DFT results

formula  space group  case  functional  remark  result  experiment
Sc3RuAl3Sn2  P-62m, no. 189  -  LDA  -  density of states within about 0.2 eV of the Fermi level 0.349 states/eV per atom  -
Cu3Al2  I4/mmm, no. 139  constrained to the Pd3Al2 lattice  r²SCAN  -  density of states within about 0.2 eV of the Fermi level 0.203 states/eV per atom; Drude plasma energy (mean over directions) 7.165 eV; Drude plasma energy (in the basal plane) 7.150 eV; Drude plasma energy (along c) 7.194 eV; resistivity times mean free path, ρλ (mean over directions) 11.83 10⁻¹⁶ Ω m²; resistivity times mean free path, ρλ (in the basal plane) 11.66 10⁻¹⁶ Ω m²  -
Zr4AuCu  Cmmm, no. 65  -  WC  -  density of states within about 0.2 eV of the Fermi level 0.646 states/eV per atom  -
HfMo2O  Cmmm  -  AM05  -  density of states within about 0.2 eV of the Fermi level 0.656 states/eV per atom; mean Fermi velocity 4.109 10⁵ m/s  -
InSb3P2As2  Cm  on the lattice of InGa3P2As2  GAM  -  density of states within about 0.2 eV of the Fermi level 0.344 states/eV per atom  -
CaGe2Zn2  I4/mmm  on the lattice of CaCu2Zn2  PBEsol  -  density of states within about 0.2 eV of the Fermi level 0.369 states/eV per atom; Drude plasma energy (mean over directions) 4.937 eV; Drude plasma energy (in the basal plane) 4.790 eV; Drude plasma energy (along c) 5.218 eV; resistivity times mean free path, ρλ (mean over directions) 13.98 10⁻¹⁶ Ω m²; resistivity times mean free path, ρλ (in the basal plane) 16.30 10⁻¹⁶ Ω m²  -
IrCuAl4  C2/m  -  LDA  -  density of states within about 0.2 eV of the Fermi level 0.298 states/eV per atom  -
Ta2C  R-3m, no. 166  -  r²SCAN  -  density of states within about 0.2 eV of the Fermi level 0.583 states/eV per atom; mean Fermi velocity 3.847 10⁵ m/s  -
Ni2GaSb  P-6m2, no. 187  constrained to the Ni2SnSb lattice  PBEsol  -  density of states within about 0.2 eV of the Fermi level 0.578 states/eV per atom; mean Fermi velocity 5.993 10⁵ m/s; Drude plasma energy (mean over directions) 6.230 eV; Drude plasma energy (in the basal plane) 6.974 eV; Drude plasma energy (along c) 4.377 eV; resistivity times mean free path, ρλ (mean over directions) 8.955 10⁻¹⁶ Ω m²  -
Mo3In  Cmmm  on the lattice of Nb3In  r²SCAN  -  density of states within about 0.2 eV of the Fermi level 0.695 states/eV per atom; mean Fermi velocity 4.683 10⁵ m/s; Drude plasma energy (mean over directions) 5.190 eV; resistivity times mean free path, ρλ (mean over directions) 10.13 10⁻¹⁶ Ω m²  -
NiAs-type NbS  -  uniaxially strained by +2% along [1-100], zero transverse strain  PBEsol  -  density of states within about 0.2 eV of the Fermi level 0.660 states/eV per atom; mean Fermi velocity 5.163 10⁵ m/s; energy relative to the unstrained cell 4.681 meV/atom; uniaxial stress, positive in tension 5.039 GPa  -
VWO5  Amm2, no. 38  -  PBEsol  -  density of states within about 0.2 eV of the Fermi level 0.390 states/eV per atom; spin polarisation near the Fermi level 69.17 %; largest spin moment on one atom 0.584 μB  -
Ir7Cd  Fm-3m  -  SCAN  doubtful  density of states within about 0.2 eV of the Fermi level 0.731 states/eV per atom  -
Ba2Sb  Fm-3m, no. 225  -  rev-vdW-DF2  -  density of states within about 0.2 eV of the Fermi level 0.862 states/eV per atom; mean Fermi velocity 3.256 10⁵ m/s; shear modulus (Hill average) 8.55 GPa; Young's modulus (Hill average) 23.12 GPa; elastic constant C11 45.01 GPa; elastic constant C12 16.64 GPa  -
MnAlPb  I4mm, no. 107  -  LDA+SOC  -  density of states within about 0.2 eV of the Fermi level 0.814 states/eV per atom; largest spin moment on one atom 2.862 μB; largest orbital moment on one atom, in size 0.067 μB  -
Ta2ZrAsP2  Amm2, no. 38  -  mBEEF  -  density of states within about 0.2 eV of the Fermi level 0.712 states/eV per atom  -
Ta2Nb  I4/mmm, no. 139  -  r²SCAN  -  density of states within about 0.2 eV of the Fermi level 1.360 states/eV per atom; mean Fermi velocity 4.995 10⁵ m/s; shear modulus (Hill average) 55.90 GPa; Young's modulus (Hill average) 153.0 GPa; elastic constant C11 272.4 GPa; elastic constant C12 150.2 GPa  -
Hf2IrNi3  R-3m, no. 166  -  AM05  -  density of states within about 0.2 eV of the Fermi level 0.775 states/eV per atom  -
TaAu  P4/nmm, no. 129  +1.2% strain applied along the [100] axis  MN12-L  -  density of states within about 0.2 eV of the Fermi level 0.727 states/eV per atom; mean Fermi velocity 5.458 10⁵ m/s  -
HgScAu2Si2  P-6m2, no. 187  biaxially strained by +1.5% in the (0001) plane  r²SCAN  -  density of states within about 0.2 eV of the Fermi level 0.301 states/eV per atom; mean in-plane stress, positive in tension 2.688 GPa  -
LaScPt2  Amm2, no. 38  constrained to the LaYPt2 lattice  HSE06  -  density of states within about 0.2 eV of the Fermi level 0.577 states/eV per atom; mean Fermi velocity 4.542 10⁵ m/s  -
Nb4CuIn  I422, no. 97  -  HSE06  -  density of states within about 0.2 eV of the Fermi level 0.626 states/eV per atom  -
Zr3AgZn2  P4/mmm  +1.6% biaxial strain in the (001) plane  rev-vdW-DF2  -  density of states within about 0.2 eV of the Fermi level 0.738 states/eV per atom  -
antiperovskite Gd3AlC  -  -  HSEsol  -  density of states within about 0.2 eV of the Fermi level 0.338 states/eV per atom; spin polarisation near the Fermi level -30.35 %; largest spin moment on one atom 7.023 μB  -
W2Ru3Pt3  P-6m2, no. 187  -  HSE06  -  density of states within about 0.2 eV of the Fermi level 0.540 states/eV per atom  -
TiAlN2  I41/amd, no. 141  -  PBEsol  -  density of states within about 0.2 eV of the Fermi level 0.283 states/eV per atom; shear modulus (Hill average) 201.7 GPa; Young's modulus (Hill average) 486.6 GPa; elastic constant C11 517.9 GPa; elastic constant C12 174.3 GPa; elastic constant C13 140.8 GPa  Ti0.5Al0.5N (alloy): Young's modulus 450 GPa (film, sputtered coating, approximate value, residual stress -1.5 GPa)
CaZn2GaAl  Imm2  -  LDA  -  density of states within about 0.2 eV of the Fermi level 0.356 states/eV per atom  -
Nb3Mn2Pd  P4/mmm  -  BLYP  -  density of states within about 0.2 eV of the Fermi level 0.639 states/eV per atom  -
Ta2MoAu  Fm-3m, no. 225  -  r²SCAN  -  density of states within about 0.2 eV of the Fermi level 0.643 states/eV per atom; mean Fermi velocity 4.349 10⁵ m/s  -
La2Pd2PBiO2  P4mm, no. 99  under 2.5 GPa pressure  PBEsol  -  density of states within about 0.2 eV of the Fermi level 0.462 states/eV per atom  -
LaGa6Pd  P4/mmm, no. 123  -  HISS  doubtful  density of states within about 0.2 eV of the Fermi level 0.231 states/eV per atom  -
ZrAgCu  P-6m2  -  PBEsol  -  density of states within about 0.2 eV of the Fermi level 0.660 states/eV per atom; mean Fermi velocity 4.630 10⁵ m/s; Drude plasma energy (mean over directions) 5.020 eV; Drude plasma energy (in the basal plane) 4.660 eV; Drude plasma energy (along c) 5.673 eV; resistivity times mean free path, ρλ (mean over directions) 10.45 10⁻¹⁶ Ω m²  -